{"formula": "Pt2NiAl4", "sg": "#166", "xc": "PET-OMat-S (machine-learned potential)", "elastic stiffness coefficient c44 [GPa]": 61.44, "Hill-averaged Poisson ratio": 0.299, "longitudinal acoustic velocity (polycrystalline average) [km s⁻¹]": 5.199, "polycrystalline transverse sound velocity [km s⁻¹]": 2.786, "elastic Debye temperature θD [K]": 375.3}
{"formula": "Ta4CrC4", "sg": "#87", "xc": "MACE-MPA-0 (machine-learned potential)", "elastic stiffness coefficient c44 [GPa]": 147.7, "Hill-averaged Poisson ratio": 0.253, "longitudinal acoustic velocity (polycrystalline average) [km s⁻¹]": 5.931, "polycrystalline transverse sound velocity [km s⁻¹]": 3.411, "elastic Debye temperature θD [K]": 497.4}
{"formula": "NaRuS2", "sg": "#164", "xc": "PET-OMat-S (machine-learned potential)", "elastic stiffness coefficient c44 [GPa]": 24.95, "Hill-averaged Poisson ratio": 0.364, "longitudinal acoustic velocity (polycrystalline average) [km s⁻¹]": 4.499, "polycrystalline transverse sound velocity [km s⁻¹]": 2.082, "elastic Debye temperature θD [K]": 265.2}
{"formula": "ReRu3", "sg": "#194", "xc": "SevenNet-0 (machine-learned potential)", "elastic stiffness coefficient c44 [GPa]": 34.35, "Hill-averaged Poisson ratio": 0.436, "longitudinal acoustic velocity (polycrystalline average) [km s⁻¹]": 5.176, "polycrystalline transverse sound velocity [km s⁻¹]": 1.739, "elastic Debye temperature θD [K]": 243.3}